DFT results

We ran HSE12 on PtZr4HfS12 (C2/m, #12) (remark: doubtful: it includes the strain energy of another functional's geometry) and found that its E_mix (ref. Zr2PtS6 and HfZr2S6, both P-31m) is 5.211 meV atom⁻¹.